Calculated properties

Task: estimate the LAK on r2SCAN geometries result for an O atom (bonded to 4 In; 3.16 Å from the defect) at an O vacancy with one H 3.7 Å away (charge -1; as H on metal; the missing O was bonded to 1 In and 2 Zn; the metals nearest to the vacant site are Zn at 1.7 Å, In at 1.8 Å, Zn at 1.8 Å, Zn at 3.0 Å and In at 3.4 Å) in amorphous In-Zn oxide (In:Zn = 2:1) (remark: such values missed their lab check; a learned potential made the glass; it may ionize in a larger cell; metals trap two of the electrons, and in HSE06 such forms are almost never as stable as charge +1).
Answer: C_Q (e²qQ/h) of ¹⁷O 2.03 MHz

Q: What does RPBE//rev-vdW-DF2 give for the reaction AlH3(N(CH3)3)* → AlH2(N(CH3)3)* + H* on Al-terminated γ-TiAl(110) precovered with 3.7 N(CH3)2 per nm² (surface cell area 1.37 nm²) (remark: the layer rearranges into a higher form than its reference, and a lower one may exist)?
A: The saddle-point energy with respect to the gaseous reactant is 0.30 eV and the difference in gas-referenced transition-state energy between the covered and clean surfaces (covered − clean) is 1.04 eV.

Task: estimate the PBE0-D3(BJ)//ωB97X-D3(BJ) result for the gas-phase dissociative electron attachment e⁻ + Cu(hfac)2 → Cu(hfac) + hfac⁻ (hfac: hexafluoroacetylacetonato) (remark: not checked against measurements).
Answer: thermodynamic threshold (T = 0 K) -0.66 eV

Q: What does HSE06 give for P on O's site in rhombohedral BaTiO3 (R3m) (remark: an unsure finite-size correction; the host's gap is unsure; not checked against measurements)?
A: The charge-state transition level (5+/7+) referenced to the VBM is 2.03 eV and the charge-state transition level (5+/7+) under the CBM is 2.13 eV.

Q: What does r2SCAN+rVV10 give for the band of the Si-O stretch of OH bonded to Si and Zr (one mode per cell) at the reacting site after the step Zr-O-H* + HfCl4 → Zr-O-HfCl3* + HCl (earlier: ZrCl4 binds at O-H and loses Cl as HCl, then H2O replaces the grafted group's Cl with OH, releasing HCl (three times)) on SiO₂(101) (α-cristobalite, 4.9 single silanols/nm²) (cell area 1.6 nm²) (remark: not checked against measurements; the product may have lower forms; less sure, as it couples to atoms that were held)?
A: The IR intensity per cell with the field normal to the surface is 10 km/mol.

Q: What does a mean-field microkinetic model on r2SCAN+rVV10//rev-vdW-DF2 (worse than guessing on published processes) give for thermal ALD of Ir on Ir(111) from Ir(cod)Cp, then H2O (doses: 10 Pa for 2 s then 100 Pa for 10 s, with 5 s purges, cod: 1,5-cyclooctadiene) (remark: this model missed its lab check; the model has no sink for the precursor's carbon, so any that stays limits growth; no growth of Ir; that may be false, as this functional puts deposition too far uphill)?
A: The net Ir loading per cycle at T = 100 °C is 0.00 atoms/nm².

Task: estimate the r2SCAN+rVV10 result for the ligand transfer F* + HBr → Br* + HF, which hands Br to a top Hf atom (originally bonded to 6 F) on (100) surface of HfF₄ (1.52 nm² surface cell).
Answer: length of the newly formed Br-Hf bond in the product 2.45 angstrom

Q: What does r2SCAN give for Na substituting for Ta in amorphous Ta₄N (site average) (remark: not checked against measurements; a learned potential made the glass; only 1 site gave a value; sites were chosen for an easy hop of the host's atom)?
A: The solute–vacancy binding energy for an adjacent Ta vacancy (positive = attraction) is -0.13 eV, the barrier to jump into a neighbouring Ta vacancy is 0.17 eV and the relative activation energy for vacancy hopping vs Ta (barrier difference less binding) is -1.26 eV.

Q: What does HSE06 give for a Si vacancy near the interface of SiO2 on relaxed Si0.75Ge0.25(001) (7.9 Å into the Si0.75Ge0.25 from interface 1, at a site bonded to 1 Ge + 3 Si) (remark: one site in one model)?
A: The net spin moment of the cell at charge 0 is 0.00 μ_B and the closest Si···Ge approach across the vacancy at charge state 0 is 2.84 angstrom.

Task: estimate the r2SCAN result for interstitial Ir diffusion in MoSi₂ (I4/mmm).
Answer: Q_Bader(Ir), lowest-energy state -3.18 e, magnetic moment of the iridium atom in the minimum-energy configuration 0 μ_B, defect-induced volume change upon relaxation, lowest-energy state 28.4 Å^3, shortest Ir-Si distance in the lowest-energy state 2.17 angstrom and shortest Ir-Mo distance in the lowest-energy state 2.68 angstrom

Task: estimate the rev-vdW-DF2 result for the reaction Ru(dmbd)(CO)3* → Ru(CO)3* + dmbd* on Al-terminated RuAl(100) precovered with 4.3 C2H5 per nm² (1.61 nm² cell, dmbd: 2,3-dimethylbutadiene) (remark: a lower path may have been missed; DFT didn't follow the whole path).
Answer: transition-state Ru–C bond length for the bond being broken 3.13 angstrom, TS imaginary mode frequency with a frozen slab (absolute value) 190 cm⁻¹, Bader charge on the adsorbate in the transition state (net) -1.41 e and ΔE_ZPE‡ for the forward reaction -0.10 eV

Task: estimate the r2SCAN result for an O atom (bonded to 2 In and 2 Zn; 2.61 Å from the defect) (the lower in coupling of 2 such) at interstitial H (charge -1; as H on metal; nearest metals In at 1.9 Å, In at 2.0 Å, Zn at 2.3 Å, Zn at 2.8 Å and In at 3.2 Å) in a-InGaZnO (In:Ga:Zn = 3:1:2) (remark: such values missed their lab check; a learned potential made the glass; usually not the lowest form at this charge).
Answer: C_Q (e²qQ/h) of ¹⁷O -1.96 MHz and electric field gradient asymmetry parameter 0.75

Q: What does LAK on r2SCAN geometries give for an In atom (neighbours O at 2.08, 2.08, 2.09, 2.20 and 2.28 Å; nearest metal Zn at 3.09 Å; 4.31 Å from the defect) at an O vacancy holding one H (charge 0; as H on metal; the missing O was bonded to 2 In and 2 Zn; nearest metals In at 2.0 Å, Zn at 2.2 Å, Zn at 2.2 Å, In at 2.2 Å and Ga at 2.7 Å) in amorphous InGaZnO4 of low density (5.24 g/cm³) (remark: a learned potential made the glass; it may ionize in a larger cell; this form is never the stable one in HSE06)?
A: The spin-up minus spin-down s-electron count in the atomic PAW sphere is 0.004 electrons, the p contribution to the atom's net spin in its projector augmented-wave (PAW) sphere is 0.003 electrons and the d component of the site-projected spin magnetisation (PAW sphere) is 0.001 electrons.

Q: What does RPBE//r2SCAN+rVV10 give for the etch step CH3Cl(g) → CH3 (on 1 O) + Cl (on 1 Al), with the surface's O-Al and O-Al formed, and O-Al parted (CH3Cl breaking its C-Cl bond) on amorphous-phase Al₂O₃ with a clean, unfunctionalized surface (1.11 nm² surface cell) (remark: not checked against measurements; one patch of a glass that a learned potential made)?
A: The activation barrier relative to the adsorbed reactants is 0.93 eV, the barrier height relative to the separated reactants is 0.68 eV and the backward barrier is 1.53 eV.

Task: estimate the rev-vdW-DF2 result for the reaction Mo(CH2CHCH2)Cp(CO)2* → Mo(CH2CCH2)Cp(CO)2* + H* on Mo(321) precovered with 1.8 (Cp) per nm² (surface cell area 1.67 nm²).
Answer: transition-state C–H bond length for the bond being broken 1.60 angstrom, TS imaginary mode frequency with a frozen slab (absolute value) 891 cm⁻¹, Bader charge on the adsorbate in the transition state (net) -3.17 e and ΔE_ZPE‡ for the forward reaction -0.14 eV

Task: estimate the HSE06 result for Si incorporated on the Hf sublattice next to an O monovacancy in HfO₂ (Pca2₁) (charge -3, spin 1/2, on the O site with 3 Hf at a mean 2.10 Å, about C1 symmetry, nucleus: Hf with 6 O at 2.08 to 2.76 Å and 1 Si at 2.59 Å, 2.59 Å from the atom with the most spin) (remark: hardly checked against measurements for such a metal; the electron may be partly the host's own; the orbital term is left out, and may be large; the isotropic part lacks core polarization).
Answer: isotropic hyperfine coupling constant of ¹⁷⁷Hf -35.0 MHz and ¹⁷⁷Hf anisotropic hyperfine parameter b (A∥ = a + 2b) -5.26 MHz

Q: What does HSE06 give for a vacancy of Ga next to interstitial H in beta-Ga2O3 (C2/m) (on the Ga site with 4 O neighbours at a mean 1.84 Å, net spin 2 μB at charge +2 and 1 μB at charge +1) (remark: the same atoms are lower as another defect; the carrier changes its orbital on the way; one vibration describes it poorly; the host also self-traps holes; from an extrapolated curve; such barriers missed their lab check, and real ones can be far lower)?
A: The hole capture barrier E_b (classical, CCD, initial charge state q = +1) is 0.08 eV.

Q: What does r2SCAN give for V_Si near the SiO₂/Si₀.₅Ge₀.₅(001) interface (Si₀.₅Ge₀.₅ strain-relaxed) (d = 4.9 Å from interface 2 into Si₀.₅Ge₀.₅, Ge_2Si_2 coordination, Fermi level at the Si₀.₅Ge₀.₅ valence-band maximum, Si reference) (remark: one site in one model; a nearby site is lower; a lower state of another sort isn't counted; not checked against measurements)?
A: The formation energy of the defect with charge q = -1 is 3.04 eV.

Task: estimate the harmonic transition-state theory on rev-vdW-DF2 result for the reaction Me-amd* → CH3CNCH3* + CH3N* on Al/Cu-terminated η2-CuAl(001) (axes b < c < a) (Me-amd: N,N'-dimethylacetamidinate) (remark: this method missed its lab check on barriers; a much lower path may exist).
Answer: decadic logarithm of the forward rate coefficient in s⁻¹ at 200 °C 0.0, decadic logarithm of the forward rate coefficient in s⁻¹ at 300 °C 2.2, decadic logarithm of the forward rate coefficient in s⁻¹ at 400 °C 3.8 and log10(k_rev/s⁻¹) at 300 °C, per site at unit coverages 4.5

Q: What does G0W0@ωB97X-D3(BJ)//ωB97X-D3(BJ) give for gaseous SiF3 (name: silicon trifluoride) (remark: not checked against measurements)?
A: The binding energy of occupied level 1, counted from the highest, with levels of like energy grouped is 10.9 eV, the binding energy of occupied level 2, counted from the highest, with levels of like energy grouped is 16.0 eV, the binding energy of occupied level 3, counted from the highest, with levels of like energy grouped is 16.4 eV, the binding energy of occupied level 4, counted from the highest, with levels of like energy grouped is 17.1 eV, the binding energy of occupied level 5, counted from the highest, with levels of like energy grouped is 17.5 eV and the binding energy of occupied level 6, counted from the highest, with levels of like energy grouped is 17.9 eV.

Task: estimate the LDA on r2SCAN+rVV10 geometries result for a slab model of the antipolar orthorhombic Pbca ZrO₂ (001) surface (free-standing, 6 cation layers) (Miller indices based on a 10.1 × 5.3 × 5.1 Å unit cell, unpassivated, 2 Al_Zr + 1 V_O per 53 Å² cell, Al in the surface cation layer) (remark: the same calculation in r2SCAN+rVV10 missed its lab check; the doped film is only metastable with the dopants in the middle; includes a rearrangement of a face with the dopants in the middle).
Answer: Al segregation energy with respect to the middle of the slab (negative values favor segregation) -1.330 eV per Al

Task: estimate the r2SCAN-D4/SMD//B3LYP-D4 result for the aqueous oxidation of the Si-Ge bond of SiH2-Ge on an edge of a ten-atom cage cut from silicon and capped with H, as on a (100) face, with Si elsewhere (a cluster model of SiGe) by H2O2 (multistep oxidation in 1 M etchant with 3 extra explicit solvent waters) (remark: this method missed its lab check; ωB97M-V's barriers for Ge and SiGe are far above those from measured etch rates).
Answer: ΔG‡ at 25 °C (maximum rise in G from the reactants or any prior minimum) 84.0 kJ mol⁻¹ and log10 of the per-bond transition state theory rate in s⁻¹ at 25 °C in 1 M etchant -1.9

Q: What does r2SCAN + harmonic transition-state theory give for interstitial B diffusion in Mo₃Si (Pm3̄n) (remark: not checked against measurements; most of the impurity would be trapped at vacancies, so a measured diffusivity would be lower)?
A: The log₁₀[D(100 °C)/(m² s⁻¹)] is -11.5, the log₁₀[D(400 °C)/(m² s⁻¹)] is -9.4, the log₁₀[D(800 °C)/(m² s⁻¹)] is -8.5, the diffusion activation energy Q (from the slope of the Arrhenius plot at 400 °C) is 0.34 eV and the log₁₀[D₀/(m² s⁻¹)] at 400 °C is -6.9.

Task: estimate the ωB97M-V/SMD//B3LYP-D4 result for rupture of the Si-N bond of Si(OH)F₂-NHSiH₃ (cluster model of silicon nitride) in aqueous solution by the anion HO₂⁻ with its O-O bond kept (3 additional explicit water molecules, 1 M etchant, associative mechanism) (remark: this method missed its lab check).
Answer: electronic energy change from the isolated reactants to intermediate 3 (adduct) -66.9 kJ mol⁻¹, ΔE_el(separated reactants → TS4, Si–N scission) -64.1 kJ mol⁻¹ and electronic energy of the post-reactive complex measured from the reactants at infinite separation -135.5 kJ mol⁻¹

Q: What does r2SCAN+rVV10//rev-vdW-DF2 give for the reaction Si2Cl6* → SiCl2SiCl3* + Cl* on Si-terminated Mo5Si3(110) (remark: the same calculation in rev-vdW-DF2 missed its lab check)?
A: The activation energy from the adsorbed reactant is 0.33 eV and the saddle-point energy with respect to the gaseous reactant is -0.22 eV.

Task: estimate the PW6B95-D3(BJ)//ωB97X-D3(BJ) result for the gas-phase reaction MoCl₃F + HF → MoCl₂F₂ + HCl (remark: the same calculation in ωB97M-V missed its lab check on activation energies).
Answer: activation enthalpy at 298 K relative to the separated reactants on the triplet surface 41.5 kJ mol⁻¹

Q: What does PBEsol on rescaled r2SCAN geometries give for a substrate-free layer, 0.68 nm thick, parallel to the (111) plane of ScAl (Pm3̄m) (7 atomic layers thick, Al-terminated top and bottom, current in the [101̄] direction at 300 K) (remark: not checked against measurements)?
A: The width-normalized ballistic conductance is 3.51 G₀/nm, the ballistic conductance per unit cross-sectional area is 0.402 ×10¹⁵ S/m², the bulk-normalized ballistic conductance per area is 1.05 and the bulk-normalized conductivity (CRTA, same τ as bulk) is 0.776.

Task: estimate the r2SCAN result for Ga incorporated on the Si sublattice next to an interstitial H atom in zinc-blende SiGe (ordered alloy, total magnetic moment 1 μB for q = -1 and 0 μB for q = -2, metastable configuration for q = -1) (remark: one charge is never the lowest (negative U); the pair isn't bound at some charges; depends on the cell's size; such barriers missed their lab check, and real ones can be far lower).
Answer: classical activation energy for electron capture at charge -1, from the CC diagram 0.32 eV, activation barrier for capture of an electron at charge -1, Marcus model 0.61 eV and hole capture barrier from Marcus theory (initial charge state -2) 0.21 eV

Q: What does HSE06 give for N incorporated on the O sublattice next to Y incorporated on the Zr sublattice in baddeleyite (ZrO₂) (charge -1, spin 1/2, on the O site with 4 Zr at a mean 2.21 Å, about C1 symmetry, nucleus: O with 4 Zr at 2.14 to 2.34 Å, 2.62 Å from the atom with the most spin) (remark: this charge is never the stable one)?
A: The ¹⁷O isotropic hyperfine coupling constant is -12.4 MHz, the axial component of the ¹⁷O hyperfine tensor, (A∥ − A_iso)/2 is -5.21 MHz, the ¹⁷O quadrupole coupling constant is -0.78 MHz, the asymmetry parameter η is 0.65, the spin-up minus spin-down electron count in the atom's Voronoi cell is 0.029 electrons and the site-projected net spin of s character (PAW sphere) is 0.002 electrons.

Q: What does RPBE//rev-vdW-DF2 give for the reaction Al(Me-amd)* → Al* + Me-amd* on Al-terminated NiAl(100) (Me-amd: N,N'-dimethylacetamidinate) (remark: this method puts whole depositions too far uphill)?
A: The reaction energy E_rxn, non-interacting separate adsorbates is -0.59 eV.

Task: estimate the HSE06 on r2SCAN geometries result for an O atom (bonded to 3 Zn at 1.87 to 1.91 Å) in a-In-Zn-O (cation ratio In:Zn = 1:3) (pristine structure from quench run 7) (remark: such values missed their lab check; a learned potential made the glass).
Answer: C_Q (e²qQ/h) of ¹⁷O 4.53 MHz

Q: What does r2SCAN+rVV10 give for the etch step (*C)2(*CH)CH + CH3(g) → (*C)2(*CH)C• + CH4(g) (CH3• taking H) on dimer-reconstructed diamond(100)-(2×1) capped with one H per dimer atom (1.01 nm² surface cell) (remark: this method missed its lab check on barriers; semilocal DFT tends to lower or remove radicals' barriers)?
A: The activation barrier relative to the adsorbed reactants is 0.42 eV, the barrier height relative to the separated reactants is 0.30 eV and the transition-state energy relative to the adsorbed products is 0.54 eV.